Calculated properties

- CaAl4 in I4/mmm, random distribution of calcium vacancies, c = 6.0/100 per lattice site, or 30% relative to Ca sites only: PBEsol (remark: a cell changed shape, which a film might not allow) smallest nearest-neighbour separation between calcium atoms 4.09 Å, shortest Ca–Al distance 3.18 Å, smallest nearest-neighbour separation between aluminum atoms 2.52 Å